Simulation summary

According to DFT-r2SCAN, Zr3MoRu2 (space group P4/mmm) (remark: without LO-TO splitting) has a maximum zone-center phonon frequency (no LO-TO splitting) of 264 1/cm.
At the DFT-r2SCAN level, ordered K0.5Na0.5PbBr3 (space group R3) shows a formation energy from the elements of -1.5 eV per atom.
At the SCAN+rVV10 level, Nb2ZnC (space group P63/mmc) shows a D(E) averaged from about 0.2 eV below to about 0.2 eV above EF of 0.334 states/eV per atom.
At the HLE17 level, MgCdPbZnSe4 (space group I-4) shows a mh* (harmonic average over directions) of 0.863 mₑ.
At the DFT-HSE06 level, strontium pyrotantalate (Sr2Ta2O7) (space group Cmcm) (pressurized to 15 GPa) shows a calculated band gap Eg of 4.2 eV. Experiment gives Sr2Ta2O7 (Cmcm) at ambient pressure a band gap of 4.5 eV.
According to N12-SX, high-temperature Ru2Ge3 (-1.5% biaxial strain parallel to (001)) has a calculated Eg^dir of 1.121 eV. Experiment gives unstrained Ru2Ge3 (high-temperature, P-4c2) a band gap of 0.34 eV (thermal gap).
At the DFT-r2SCAN level, Ni5SiAs (space group P4/mmm) ([001] axis strained uniaxially by +0.5%) shows a D(E) averaged from about 0.2 eV below to about 0.2 eV above EF of 0.542 states/eV per atom, an elastic strain energy of 0.059 meV per atom and a longitudinal stress in uniaxial tension (+) or compression (−) of 0.426 GPa.
At the DFT-r2SCAN level, NiZrF6 (space group Fm-3m) shows a cell volume per atom of 16 Å³/atom.
According to DFT-HSE06, PtPdAg4 (space group Pmmm) has a bulk elastic modulus of 122 GPa.
According to DFT-PBEsol, KPS2 (space group P-3m1) has a formation energy from the elements of -0.4 eV per atom.
According to PET-OMAD-S (machine-learned potential), Li4CaN2 (space group I4_1/amd) has a cell volume per atom of 13 Å³/atom.
According to RPA@r2SCAN, MoRu2Ag (space group P4/mmm) (remark: doubtful: it includes the strain energy of another functional's geometry) has a formation energy from the elements of 0.4 eV per atom.
According to PET-OMat-S (machine-learned potential), Ge3Si11 (space group I-4m2) has a C44 of 69.23 GPa, a polycrystalline Poisson's ratio ν (Hill average) of 0.212, an empirically estimated Vickers hardness of 8.696 GPa, a polycrystalline P-wave velocity of 7.284 km s⁻¹, an aggregate shear-wave velocity VS of 4.402 km s⁻¹ and a ΘD (elastic) of 524.9 K.
According to HISS, ZrTi2CuGa2 (space group I4/mmm) has a cell volume per atom of 16 Å³/atom.
According to PET-OMat-S (machine-learned potential), Ca3Cd2P4 (space group C2/m) has a formation energy from the elements of -0.8 eV per atom.
According to r2SCAN+SOC, Ba2AuCu (space group R3m) has a calculated band gap Eg of 0.0 eV.
At the r2SCAN+D3(BJ) level, monoclinic diarsenic tritelluride ([001] axis strained uniaxially by -4.5%) shows an elastic strain energy of 7.041 meV per atom and a longitudinal stress in uniaxial tension (+) or compression (−) of -1.698 GPa.
At the DFT-HSE06 level, MgAgCl3 (space group R-3) (+4.5% biaxial strain parallel to (0001)) shows a calculated Eg^dir of 4.660 eV.
At the DFT (LDA) level, MgSc3C (space group Pm-3m) shows a bulk elastic modulus of 94 GPa.
At the PET-MAD-S 1.6 (machine-learned potential) level, HfTaMo4 (space group Cmmm) shows a G_VRH of 95.35 GPa, an E_VRH of 242.3 GPa, a polycrystalline Poisson's ratio ν (Hill average) of 0.270, a polycrystalline P-wave velocity of 4.984 km s⁻¹, an aggregate shear-wave velocity VS of 2.796 km s⁻¹ and a ΘD (elastic) of 361.3 K.
According to MACE-MPA-0 (machine-learned potential), ScZrZn4Ga2 (space group P-6m2) (remark: without LO-TO splitting) has a maximum zone-center phonon frequency (no LO-TO splitting) of 219 1/cm.
At the DFT-PBEsol level, TiSi3C4 (space group R3m) (pressurized to 16 GPa) shows a calculated band gap Eg of 1.2 eV.
At the DFT-r2SCAN level, ordered Cd0.5Mg0.5S0.5Se0.5 (space group P-4m2) shows a lowest ω_opt(Γ) (< 0 if imaginary) of 45.60 1/cm.
According to DFT-HSE06, Hf2V3Co (space group R-3m) (remark: doubtful: it includes the strain energy of another functional's geometry) has a formation energy from the elements of -0.1 eV per atom.